First-principles data

Within the study of adsorption in HSE06 (starting from r2SCAN's structures), the (101̄0) surface of Ti₂IrGa₃ in P6₃/mmc, No. 194 is found to have a hybrid-DFT (HSE06) adsorption energy for *Cl of -2.018 eV.
Within the study of adsorption in HSE06 (starting from r2SCAN's structures), the (011̄8) surface of Ti₄CN₃ in R3̄m, No. 166 is found to have a hybrid-DFT (HSE06) adsorption energy for *Cl of -1.534 eV.
The (112) surface of Mg₅Ga₂ in Ibam, No. 72 was studied in the study of adsorption in HSE06 (starting from r2SCAN's structures), where its hybrid-DFT (HSE06) adsorption energy for *Cl equals -2.162 eV.
The (101̄10) surface of Ti₄NbC₃N₂ in R3̄m, No. 166 was studied in the study of adsorption in HSE06 (starting from r2SCAN's structures), where its hybrid-DFT (HSE06) adsorption energy for *Cl equals -1.088 eV.
Within the study of adsorption in HSE06 (starting from r2SCAN's structures), the (010) surface of BaCrN₂ in Cmce, No. 64 is found to have a hybrid-DFT (HSE06) adsorption energy for *Cl of -2.42 eV.
The (100) surface of perovskite Ti₃AlC was studied in the study of adsorption in HSE06 (starting from r2SCAN's structures), where its hybrid-DFT (HSE06) adsorption energy for *Cl equals -2.368 eV.
Within the study of adsorption in HSE06 (starting from r2SCAN's structures), the (10-10) surface of Ti3GeC2 in P63/mmc is found to have a hybrid-DFT (HSE06) adsorption energy for *Cl of -1.686 eV.
Within the study of adsorption in HSE06 (starting from r2SCAN's structures), the (121) surface of Mo2C in Pbcn is found to have a hybrid-DFT (HSE06) adsorption energy for *Cl of -2.03 eV.
Within the study of adsorption in HSE06 (starting from r2SCAN's structures), the (112) surface of Rh₂HfGa in I4/mmm, No. 139 is found to have a hybrid-DFT (HSE06) adsorption energy for *Cl of -1.73 eV, an energy of adsorption of CO from the Heyd–Scuseria–Ernzerhof (HSE06) functional of -1.53 eV and a HSE06 adsorption energy of Cl relative to that of CO of -0.20 eV.
The (10-10) surface of V2GaC in P63/mmc was studied in the study of adsorption in HSE06 (starting from r2SCAN's structures), where its hybrid-DFT (HSE06) adsorption energy for *Cl equals -1.49 eV.
Within the study of adsorption in HSE06 (starting from r2SCAN's structures), the (111) surface of Mg₃Ga in Pm3̄m, No. 221 is found to have a hybrid-DFT (HSE06) adsorption energy for *Cl of -1.937 eV.
The (110) surface of TiPd2Al3 in P4/mmm was studied in the study of adsorption in HSE06 (starting from r2SCAN's structures), where its hybrid-DFT (HSE06) adsorption energy for *Cl equals -1.494 eV.